Computed values

Task: estimate the PBEsol result for the (010) PtNiCu₂Al₆ surface [Cm] (6.2 Å thick film).
Answer: work function φ 4.72 eV

Task: estimate the r²SCAN result for the (001) Ti₂ZnO surface [Cmcm] (10.3 Å thick film).
Answer: work function φ 3.65 eV

Task: estimate the HSE06 result for the (10-10) surface of La3IrNi2Zn3 [P-62m] (18.5 Å film).
Answer: work function φ 2.60 eV

Q: What does BEEF-vdW give for the (11-20) surface of NbPtCu [P-6m2] (8.6 Å film)?
A: The work function φ is 4.85 eV.

Task: estimate the r2SCAN+rVV10 result for the (111) Fe₃As surface [Pm-3m] (6.2 Å thick film).
Answer: work function φ 4.57 eV

Q: What does PBEsol give for the (010) Sr₄RhAg surface [C2/c] (14.4 Å thick film)?
A: The work function φ is 2.65 eV.

Task: estimate the HSE12s result for a (10-10) film of Fe2Ge (about 11 Å thick, with Co for the outermost Fe) (remark: doubtful).
Answer: work function φ 4.49 eV

Task: estimate the HSE06 result for the (11-20) surface of RhPd2In6 [P-3m1] (4.5 Å film).
Answer: work function φ 4.17 eV